First-principles data

* ScZrRuAg (P4mm), neutral Zr vacancy, 32-atom cell: HSE06 DOS near EF (about ±0.4 eV) 0.496 states/eV per atom
* Ti₅S₄ (110) (I4/m), 6.6 Å film: PBEsol E_vac − EF 3.59 eV